Calculations on an interstitial B atom (B<sub>i</sub>) in Au [Fm-3m] (most favorable position, B 6-fold coordinated by Au) with r²SCAN yield a shortest B-Au distance of 2.18 Å and a distance of B from the nearest ideal Au site of 2.06 Å.